Simulation summary

According to SevenNet-0 (machine-learned potential), In2Al2Se3S [Cm] (remark: doubtful: the cell and its end members may not have kept one structure) has an energy relative to the composition-weighted average of InAlS2 and InAlSe2 in their C2/m forms of -2.144 meV per atom.